MoI₄* → MoI₃* + I* on Mo(110) already carrying 10.7 × 10¹⁴ NH/cm², lateral cell area: 1.12 nm²
functional: harmonic transition-state theory on RPBE//rev-vdW-DF2
remark: the barrier may be far too high, as the path may not begin at the reactant's lowest pose; the layer rearranges into a higher form than its reference, and a lower one may exist; may be too fast, as any rise to the separated fragments isn't counted
log10 of the reactive sticking probability at 300 °C, assuming no blocking by the layer: -6.8

elementary step CH₃OH* → CH₃O* + H* on the Rh(111) surface precovered by 2.5 Me-amd nm⁻², 1.57 nm² cell, Me-amd: N,N'-dimethylacetamidinate
functional: harmonic transition-state theory on optB88-vdW//rev-vdW-DF2
remark: the same calculation in rev-vdW-DF2 missed its lab check on clean surfaces' barriers; any barrier to entering the layer is left out
log10 of the reactive sticking probability at 300 °C, assuming no blocking by the layer: -2.3